{"compound": "monoclinic HfO2", "space_group": "P21/c", "system": "W on Hf's site next to a vacancy of O, on the O site with 3 Hf neighbours at a mean 2.08 Å, net spin 2 μB at charge +2 and 1 μB at charge +1, in a metastable form at charge +2 and +1", "method": "HISS", "remark": "the host also self-traps holes; such values missed their lab check", "Eem for hole capture at q = +1 (vertical, if radiative) [eV]": 3.02, "vertical valence-band-to-defect transition energy, initial charge +2 [eV]": 5.15}
{"compound": "monoclinic zirconia", "space_group": "P21/c, no. 14", "system": "Tc_{Zr}, net spin 2 μB at charge -1 and 1 μB at charge -2", "method": "HISS", "remark": "the spin is unsure; the host also self-traps holes; such values missed their lab check", "Eem for hole capture at q = -2 (vertical, if radiative) [eV]": 4.49}
{"compound": "4H-silicon carbide", "system": "V_{Si}-P_{Si} pair, on the hexagonal site of Si and the quasi-cubic site of Si, net spin 1 μB at charge -2 and 0 μB at charge -3", "method": "HISS", "remark": "such values missed their lab check", "vertical transition energy for radiative electron capture, initial charge state -2 [eV]": 0.09, "vertical optical transition energy for electron ionization at q = -3 [eV]": 1.03, "Eem for hole capture at q = -3 (vertical, if radiative) [eV]": 2.65, "vertical valence-band-to-defect transition energy, initial charge -2 [eV]": 3.59}
{"compound": "diamond cubic silicon", "space_group": "Fd-3m, no. 227", "system": "Si_{i}-Au_{Si} pair, net spin 1 μB at charge 0 and 0 μB at charge -1, in a metastable form at charge 0", "method": "HISS", "remark": "it has rearranged away from the named sites; one charge is never the lowest (negative U); such values missed their lab check", "vertical transition energy for radiative electron capture, initial charge state 0 [eV]": 0.12, "vertical optical transition energy for electron ionization at q = -1 [eV]": 0.99, "Eem for hole capture at q = -1 (vertical, if radiative) [eV]": 0.44, "vertical valence-band-to-defect transition energy, initial charge 0 [eV]": 1.30}
{"compound": "HfZrO4", "space_group": "Pc", "system": "Sb on Hf's site, net spin 0 μB at charge -3 and 1 μB at charge -4, in a metastable form at charge -4", "method": "DD-r²SCAN", "remark": "one charge is never the lowest (negative U); the same atoms are lower as another defect; the host also self-traps holes; such values missed their lab check", "Eem for hole capture at q = -4 (vertical, if radiative) [eV]": 4.31}
{"compound": "wurtzite aluminum nitride", "space_group": "P63mc, no. 186", "system": "Al_{N}, net spin 3 μB at charge +1 and 2 μB at charge 0", "method": "HISS", "remark": "such values missed their lab check", "vertical transition energy for radiative electron capture, initial charge state +1 [eV]": 1.77, "vertical optical transition energy for electron ionization at q = 0 [eV]": 3.43, "Eem for hole capture at q = 0 (vertical, if radiative) [eV]": 3.19, "vertical valence-band-to-defect transition energy, initial charge +1 [eV]": 4.85}
{"compound": "bixbyite indium oxide", "system": "Co_{In}, on the In site with 6 O neighbours at a mean 2.18 Å, net spin 1 μB at charge +1 and 2 μB at charge 0, in a metastable form at charge 0", "method": "DD-r²SCAN", "remark": "a lower electronic state was found; such values missed their lab check", "vertical transition energy for radiative electron capture, initial charge state +1 [eV]": 1.01, "vertical optical transition energy for electron ionization at q = 0 [eV]": 2.99}
{"compound": "wurtzite gallium nitride", "system": "V_{Ga}-S_{N} pair, net spin 1 μB at charge -1 and 0 μB at charge -2", "method": "HSE06", "remark": "such energies were too low in their lab check", "vertical transition energy for radiative electron capture, initial charge state -1 [eV]": 0.69, "vertical optical transition energy for electron ionization at q = -2 [eV]": 1.91, "Eem for hole capture at q = -2 (vertical, if radiative) [eV]": 1.31, "vertical valence-band-to-defect transition energy, initial charge -1 [eV]": 2.52}